Within DFT (r2SCAN), cleavage along the (0001) plane of hexagonal IrAl3 (space group P63/mmc, No. 194) (crystallizing in a Na3As-type lattice) (remark: this method missed its lab check; r2SCAN probably overstates the clean faces' magnetism; may depend on the slab's thickness; leaves out plastic flow and lattice trapping) is found to have a Griffith mode-I fracture toughness of 0.83 MPa m^0.5.